HSE06 gives LiInAl2Cl8 (space group P-3m1, No. 164) a calculated minimum direct band gap of 5.39 eV and a calculated band gap including spin-orbit coupling of 5.28 eV.
r2SCAN+U+rVV10 predicts that Mn3TiO8 (space group R-3m, No. 166) has an average Bader charge of Mn of 1.99 e, an average Bader charge of Ti of 2.38 e and an average Bader charge of O of -1.04 e.
r²SCAN predicts that the 193Ir Mössbauer spectrum of Cs2AgIrF6 (space group Fm-3m) has an isomer shift (IS) at the Ir site relative to Ir metal of -3.16 mm/s and a QS(Ir) of 0.00 mm/s.
r²SCAN predicts that Ti3Nb3Ir2 (space group R32, No. 155) has a 3d orbital population per Ti atom (occupied states) of 2.9, a DOS-weighted average of E − E_F over occupied Ti 3d states of -1.53 eV, a 4d orbital population per Nb atom (occupied states) of 4.3, a DOS-weighted average of E − E_F over occupied Nb 4d states of -2.07 eV, a 5d orbital population per Ir atom (occupied states) of 7.8 and a DOS-weighted average of E − E_F over occupied Ir 5d states of -3.32 eV.